{"compound": "Mg2CoN2", "space_group": "Cmme", "system": "(100) surface", "method": "r2SCAN+rVV10", "γ_surf [J/m²]": 1.2}
{"compound": "CaMgGa4Te8", "space_group": "P-4, #81", "method": "HSE06", "theoretical minimum direct energy gap [eV]": 2.31, "theoretical fundamental gap including spin–orbit effects [eV]": 2.03}
{"compound": "TlAg47S24", "space_group": "P2/m", "method": "r2SCANh", "cell volume per atom [Å³ per atom]": 21}
{"compound": "Li3Ti3Ta5Co8Si8", "space_group": "R3m, #160", "method": "r2SCAN", "cell volume per atom [Å³ per atom]": 13}